formula; case; functional; remark; O-H stretching vibration wavenumber without anharmonic correction [cm^-1]; interatomic distance of the O–H bond [Å]; Bader charge of H [e]
interstitial H in amorphous In-La oxide (In:La = 5:1); charge +1, as a hydroxyl whose O is bonded to In at 2.14 Å, In at 2.29 Å, In at 2.43 Å, with the next O 2.05 Å from H; r²SCAN; "a learned potential made the glass; this method's wavenumbers just missed their lab check"; 3539; 0.976; 0.58
interstitial H in amorphous In-Ge oxide (In:Ge = 5:1); charge -1, as a hydroxyl whose O is bonded to Ge at 1.80 Å, In at 2.33 Å, with the next O 2.28 Å from H; r²SCAN; "a learned potential made the glass; this method's wavenumbers just missed their lab check"; 3651; 0.972; 0.64